Computed values

Ca1 Mg2 Zn9 (C2/m), (100) slab, film thickness 4.2 Å
functional: DFT-r2SCAN
surface energy per unit area: 1.0 J m-2

Ir1 Si1 Ta1 (Pnma), lead substitutional on iridium, 1-in-8 replacement
functional: DFT-PBEsol
near-Fermi-level density of states (DOS, window half-width ≈ 0.4 eV): 0.444 states/eV per atom

Cd4 Se2 Te3 Zn1 (Imm2), (010) slab, film thickness 8.8 Å
functional: sX-LDA
theoretical band-gap energy: 1.8 eV

Ba2 N2 Ru1 (I4/mmm), lanthanum substitutional on barium, 1-in-10 replacement
functional: DFT-r2SCAN
theoretical E$_{LUMO}$ − E$_{HOMO}$: 0.000 eV

stannite-type CZGeS, ruthenium substitutional on copper, 1-in-8 replacement
functional: DFT-r2SCAN
total spin magnetic moment of the cell: 3 μ_B
highest spin moment of any atom: 1.783 μ_B

Ga2 Hf3 Ni4 Sb2 Zr1 (C2)
functional: SevenNet-l3i5 (machine-learned potential)
isotropic shear modulus μ (Hill approximation): 37.99 GPa
Hill-averaged Young's modulus: 104.1 GPa
highest Γ-point phonon frequency of the simulation cell: 229.9 1/cm
Zr$_{2}$Ni$_{2}$GaSb–Hf$_{2}$Ni$_{2}$GaSb mixing energy (I$\bar{4}$2d endmembers as reference): 0.449 meV atom⁻¹
ν$_{H}$: 0.370
polycrystalline longitudinal sound velocity: 4.435 km/s

diindium trisulfide (In$_{2}$S$_{3}$) (Pbam), sheet, 1 layer thick
functional: HSE06+D3(BJ)
remark: doubtful
electron effective mass: 0.32 m_0

Cr1 Mn1 Pd6 (P4/mmm), cobalt substitutional on chromium, 1-in-4 replacement
functional: DFT-PBEsol
substitutional energy: 0.4 eV

Cd4HgTe5 (Cm), neutral H interstitial, 30-atom cell, from the pure elements
functional: DFT (LDA)
remark: doubtful: it includes the strain energy of another functional's geometry
formation energy: 0.9 eV

Au1 Hf4 N2 Sn1 (P$\bar{6}$m2), (11$\bar{2}$0) slab, film thickness 4.8 Å
functional: DFT-r2SCAN
average nearest-neighbor distance: 2.328 angstrom
z$_{max}$ − z$_{min}$ of the slab's atomic positions: 3.859 angstrom
min. internuclear distance: 2.074 angstrom

Ta2Sn3Se10 (P-1), In substituting for Sn (site 1 of 2), 1 in 6
functional: r2SCAN+rVV10
near-Fermi-level density of states (DOS, window half-width ≈ 0.4 eV): 0.257 states/eV per atom

NbMo3 (P4/mmm), Sn substituting for Nb, 1 in 8
functional: r2SCAN+SOC
near-Fermi-level density of states (DOS, window half-width ≈ 0.4 eV): 0.585 states/eV per atom

Ca1 La2 Mg1 (P4mm)
functional: DFT-PBEsol
Debye temperature from elastic wave velocities: 198.1 K

Au1 Nb1 Ru1 (Cmcm), (100) slab, film thickness 9.2 Å
functional: DFT-PBEsol
near-Fermi-level density of states (DOS, window half-width ≈ 0.2 eV): 0.863 states/eV per atom

Mg2 O6 W1 Zn1 (R3), calcium substitutional on magnesium (site 2 of 2), 1-in-8 replacement
functional: DFT-r2SCAN
theoretical widest band gap in the vicinity of the Fermi level: 3.344 eV
theoretical E$_{LUMO}$ − E$_{HOMO}$: 3.344 eV

Y5CS5 (C2/m), (100) surface, 17.2 Å film
functional: DFT-HSE06
theoretical band-gap energy: 0.0 eV

vanadium(III) nitride (VN) (I4$_{1}$md), (110) slab, film thickness 5.6 Å
functional: DFT-r2SCAN
average nearest-neighbor distance: 1.983 angstrom
z$_{max}$ − z$_{min}$ of the slab's atomic positions: 4.728 angstrom
min. internuclear distance: 1.931 angstrom

marcasite-type nickel diselenide (Pnnm), (001) slab, film thickness 3.6 Å
functional: DFT-r2SCAN
surface energy per unit area: 0.3 J m-2

As2 Au1 Ti6 (P$\bar{6}$2m), (10$\bar{1}$0) slab, film thickness 18.2 Å
functional: r2SCAN+D3(BJ)-ATM+SOC
near-Fermi-level density of states (DOS, window half-width ≈ 0.2 eV): 0.965 states/eV per atom

Au1 Ga4 Pt3 Y2 (P$\bar{4}$m2), neutral platinum vacancy (4-fold site), 30-atom supercell
functional: MS-PBEl
near-Fermi-level density of states (DOS, window half-width ≈ 0.4 eV): 0.506 states/eV per atom

Hf2Se3Te (Pm), Cl substituting for Se (site 2 of 3), 1 in 12
functional: PET-OMat-S+D3(BJ) (machine-learned potential)
substitutional energy: -0.8 eV

BaSrYTaO6 (I-4)
functional: DFT-PBEsol
remark: doubtful: the cell and its end members may not have kept one structure
Ba$_{2}$YTaO$_{6}$–Sr$_{2}$YTaO$_{6}$ mixing energy (I4/m endmembers as reference): 4.080 meV atom⁻¹

Al4 In1 Y5 (P4/mmm), (110) slab, film thickness 5.1 Å
functional: DFT (LDA)
remark: doubtful: it includes the strain energy of another functional's geometry
surface energy per unit area: 1.3 J m-2

Bi1 N1 O1 Th2 (I$\bar{4}$m2), (100) slab, film thickness 4.1 Å
functional: DFT-PBEsol
ionisation energy: 2.6 eV

C1 Ge1 Si1 Sn1 (Pmm2), (100) slab, film thickness 9.0 Å
functional: DFT-r2SCAN
average nearest-neighbor distance: 2.166 angstrom
z$_{max}$ − z$_{min}$ of the slab's atomic positions: 8.305 angstrom
min. internuclear distance: 1.855 angstrom

In1 Pd2 Pu2 (P4/mbm), (100) slab, film thickness 3.7 Å
functional: PBEsol+SOC
remark: not the ground state
net magnetic moment μ: 2.1 μ_B/atom

TiCrC2 (P63/mmc), N substituting for C, 1 in 16
functional: DFT-r2SCAN
near-Fermi-level density of states (DOS, window half-width ≈ 0.4 eV): 0.238 states/eV per atom

Pd3Ag (Pm-3m)
functional: DFT-r2SCAN
near-Fermi-level density of states (DOS, window half-width ≈ 0.2 eV): 0.992 states/eV per atom

La2 Mg1 Y1 (I$\bar{4}$m2)
functional: r2SCAN+rVV10
remark: doubtful: it includes the strain energy of another functional's geometry
ΔE$_{f}$: 0.0 eV atom⁻¹

Ge5 Si2 Sn5 (Pm), bismuth substitutional on germanium (next to 1 Ge and 3 Sn), 1-in-10 replacement
functional: DFT-r2SCAN
lattice parameter a: 7.454 angstrom
lattice constant b: 4.315 angstrom
unit cell dimension c: 10.51 angstrom
doped-site bond distance d$_{avg}$, averaged over the 4 nearest neighbours: 2.861 angstrom
relative variation of the volume per atom: 3.468 %

C2 Ge1 Nb4 Si1 (P$\bar{6}$m2)
functional: HISS
theoretical band-gap energy: 0.0 eV

NaTi2O4 (Fd-3m), neutral N interstitial, 28-atom cell
functional: BEEF-vdW
near-Fermi-level density of states (DOS, window half-width ≈ 0.4 eV): 0.346 states/eV per atom